DFT results

1. tetragonal NiPd4 (I4/mmm), uniaxial ε_[110] = +2%, ε⊥ = 0: MEAM (force field) (remark: without LO-TO splitting) highest zone-center phonon frequency 216 cm⁻¹
2. tetragonal Sc4In3YTe4 (I4mm): r2SCAN volume 28 Å³ per atom
3. CuSiSO2 (Pmc21), at 2 GPa: r2SCAN+D3(BJ) density of states within about 0.2 eV of the Fermi level 0.294 states/eV per atom, spin polarisation near the Fermi level -72.45 %
4. Ga5P4Sb (R3m): PBEsol shear modulus (Hill average) 42.17 GPa, Young's modulus (Hill average) 106.2 GPa, elastic constant C11 132.9 GPa, elastic constant C12 46.70 GPa, elastic constant C13 37.29 GPa, elastic constant C33 152.3 GPa